1. SrSnSe2 [R-3m]: PET-OMAD-S (machine-learned potential) G<sub>H</sub> 26.32 GPa, Young's modulus (Voigt–Reuss–Hill average) 66.86 GPa, elastic stiffness c11 79.50 GPa, elastic stiffness c12 25.97 GPa, elastic stiffness c13 38.32 GPa, elastic stiffness c33 72.39 GPa
2. CdIn2GeSb2As2 [Fmm2]: r2SCAN G<sub>H</sub> 24.97 GPa, Young's modulus (Voigt–Reuss–Hill average) 64.38 GPa, frequency of the highest optical mode at Γ in the computed cell 230.9 cm-1, ΔE<sub>mix</sub> vs. I-42m CdIn<sub>2</sub>GeAs<sub>4</sub> and I-42m CdIn<sub>2</sub>GeSb<sub>4</sub> 24.68 meV/atom, VRH Poisson's ratio 0.289, polycrystalline longitudinal elastic wave velocity v<sub>l</sub> 3.884 km s⁻¹
3. O<sub>6</sub>Ra<sub>2</sub>SnZr [Fm-3m]: PBEsol G<sub>H</sub> 93.89 GPa, Young's modulus (Voigt–Reuss–Hill average) 234.4 GPa, elastic stiffness c11 280.4 GPa, elastic stiffness c12 92.72 GPa, elastic stiffness c44 93.91 GPa
4. C<sub>2</sub>MgO<sub>6</sub>Pb [R-3]: BLYP G<sub>H</sub> 33.11 GPa, Young's modulus (Voigt–Reuss–Hill average) 86.94 GPa, elastic stiffness c11 167.2 GPa, elastic stiffness c12 62.70 GPa, elastic stiffness c13 51.84 GPa